BPSG with an atomic ratio B:P:Si = 3:2:14 (modeled as Si28B6P4O75), one NH3 molecule, solute at rest in its lowest-energy site in one amorphous cell, centred 2.18 Å from the nearest atom of the solute-free host, minimum solute–host separation r(N–B) = 1.67 Å
functional: r²SCAN+rVV10
remark: the glass is a bond-switching model
sum of the net Bader charges of the molecule's atoms: 0.07 e
maximum bond length in the molecule: 1.025 Å
maximum displacement d_max of any glass atom: 0.45 Å
strain energy of the glass network: 1.36 eV

amorphous SiO2 network averaging 1/6 OH group per Si atom (model stoichiometry Si36O75H6), one CO2 molecule, site of lowest insertion energy in one supercell, nearest atom of the unperturbed glass 3.02 Å from its center, tightest contact O–O 2.99 Å, thermal motion neglected
functional: r²SCAN+rVV10
remark: the glass is a bond-switching model
sum of the net Bader charges of the molecule's atoms: -0.02 e
maximum bond length in the molecule: 1.169 Å
maximum displacement d_max of any glass atom: 0.07 Å
strain energy of the glass network: 0.02 eV

porous organosilicate glass (SiCOH) with a CH3:Si ratio of 2:3 (Si27C18O45H54 model), one HF molecule, single-cell bottleneck, center-to-nearest-atom distance 2.59 Å in the pristine glass, closest approach 2.27 Å between H and O, evaluated at the transition state
functional: r²SCAN+rVV10
remark: the glass is a bond-switching model; a lower path may be missing
sum of the net Bader charges of the molecule's atoms: -0.02 e
guest molecule bond length: 0.936 Å
maximum displacement d_max of any glass atom: 0.16 Å
strain energy of the glass network: 0.03 eV

C96H54 model of a-C:H at 36 at% H, one H2 molecule, at one cell's bottleneck, in a ring of 26 C atoms, centred 1.43 Å from the nearest atom of the undisturbed glass, closest contact H to H 1.68 Å, at the transition state
functional: r²SCAN+rVV10
remark: the glass is a bond-switching model
sum of the net Bader charges of the molecule's atoms: -0.02 e
guest molecule bond length: 0.740 Å
maximum displacement d_max of any glass atom: 0.48 Å
strain energy of the glass network: 0.15 eV

HfSiO4 with an amorphous structure, one H2 molecule, transition state, bottleneck of one cell, ring atoms: 4 Hf, 2 Si and 6 O, center to nearest atom of unperturbed glass: 2 Å, shortest contact: 2.10 Å for H–O
functional: r²SCAN+rVV10
remark: a learned potential made the glass
sum of the net Bader charges of the molecule's atoms: -0.01 e
guest molecule bond length: 0.740 Å
maximum displacement d_max of any glass atom: 0.39 Å
strain energy of the glass network: 0.16 eV

Si4O5N2 with an amorphous structure, one NH3 molecule, transition state, bottleneck of one cell, ring atoms: 8 Si, 4 N and 4 O, center to nearest atom of unperturbed glass: 1.95 Å, shortest contact: 2.32 Å for H–O
functional: r²SCAN+rVV10
remark: a learned potential made the glass
sum of the net Bader charges of the molecule's atoms: 0.01 e
maximum bond length in the molecule: 1.018 Å
maximum displacement d_max of any glass atom: 0.75 Å
strain energy of the glass network: 0.75 eV

hydrogenated amorphous silicon carbide (SiC:H) with 42% H (modelled as Si40C44H60), one N2 molecule, at one cell's lowest site, centred 2.9 Å from the nearest atom of the undisturbed glass, closest contact N to H 2.61 Å, at rest
functional: r²SCAN+rVV10
remark: the glass is a bond-switching model
sum of the net Bader charges of the molecule's atoms: -0.02 e
guest molecule bond length: 1.113 Å
maximum displacement d_max of any glass atom: 0.04 Å
strain energy of the glass network: 0.00 eV

organosilicate glass (SiCOH) with CH3/Si = 1/3 (Si30C10O55H30 model), one HCl molecule, solute at rest in its lowest-energy site in one amorphous cell, centred 2.44 Å from the nearest atom of the solute-free host, minimum solute–host separation r(H–O) = 1.92 Å
functional: r²SCAN+rVV10
remark: the glass is a bond-switching model
sum of the net Bader charges of the molecule's atoms: -0.01 e
guest molecule bond length: 1.299 Å
maximum displacement d_max of any glass atom: 0.42 Å
strain energy of the glass network: 0.04 eV